Calculations on RuPd3Ge4 (Pm, No. 6) with vdW-DF-cx yield a density of states within about 0.4 eV of the Fermi level of 0.335 states/eV per atom.
Calculations on Ba-site Y (Y(Ba)) (10-fold site) in Ba4OBr6 (P6_3mc, No. 186) (1 in 16) with r2SCAN+rVV10 yield a net spin moment of the cell of 1 μB and a largest spin moment on one atom of 0.131 μB.